Within DFT (r2SCAN), trigonal CoNi₃Mn₂ [P3m1, #156] is found to have a mass density of 8.262 g cm⁻³, an average nearest-neighbour interatomic distance of 2.491 Å, a cell length a of 2.552 Å, a unit-cell edge length c of 12.29 Å and a mean distance between the manganese site and the 12 closest atoms of 2.572 Å.
trigonal Hf₂PtTe₆ [P3̄m1, #164] was studied in r²SCAN+D3(BJ), where its mass density equals 8.342 g cm⁻³, its average nearest-neighbour interatomic distance equals 2.816 Å, its cell length a equals 3.983 Å, its unit-cell edge length c equals 19.09 Å and its mean distance between the tellurium site and the 3 closest atoms equals 2.816 Å.
monoclinic Ga₂SbAs [Cm, #8] was studied in DFT (r2SCAN), where its mass density equals 5.424 g cm⁻³, its average nearest-neighbour interatomic distance equals 2.514 Å, its cell length a equals 15.48 Å, its unit-cell parameter b equals 4.162 Å, its unit-cell edge length c equals 7.205 Å and its lattice angle β of the conventional cell equals 117.6 degrees.
tetragonal YScAl₂N₄ [P4/mmm, #123] was studied in DFT (r2SCAN), where its mass density equals 4.567 g cm⁻³, its average nearest-neighbour interatomic distance equals 2.229 Å, its cell length a equals 4.460 Å, its unit-cell edge length c equals 4.457 Å and its mean distance between the aluminum site and the 6 closest atoms equals 2.229 Å.
L12 Pd3Sn [Pm-3m] (+3.6% biaxial strain in the (001) plane) was studied in DFT (r2SCAN), where its mass density equals 11.04 g cm⁻³, its average nearest-neighbour interatomic distance equals 2.824 Å, its minimum first-shell distance around Pd equals 2.824 Å, its maximum first-shell Pd–neighbour separation r_max equals 2.931 Å and its (001) out-of-plane strain equals -4.141 %.
O3-NaCoO2 [R-3m] was studied in DFT-PBEsol, where its mass density equals 5.099 g cm⁻³, its average nearest-neighbour interatomic distance equals 2.023 Å, its cell length a equals 2.891 Å, its unit-cell edge length c equals 15.38 Å and its mean distance between the cobalt site and the 6 closest atoms equals 1.925 Å. In the lab, NaCoO2 (R-3m) shows a = 2.88, c = 15.58 Å (rhombohedral, ABCABC oxygen packing, powder).
Within hybrid DFT (HSE06), triclinic La₄Al₃GaO₁₂ [P1̄, #2] is found to have a mass density of 6.744 g cm⁻³, an average nearest-neighbour interatomic distance of 2.009 Å, a cell length a of 5.372 Å, a unit-cell parameter b of 5.394 Å, a unit-cell edge length c of 7.633 Å and a mean distance between the lanthanum site and the 8 closest atoms of 2.601 Å.
monoclinic Mg₂Cd₂Hg₂Te₃S₃ [C2, #5] was studied in DFT-PBEsol, where its mass density equals 5.581 g cm⁻³, its average nearest-neighbour interatomic distance equals 2.571 Å, its cell length a equals 6.161 Å, its unit-cell parameter b equals 18.09 Å, its unit-cell edge length c equals 6.159 Å and its lattice angle β of the conventional cell equals 90.05 degrees.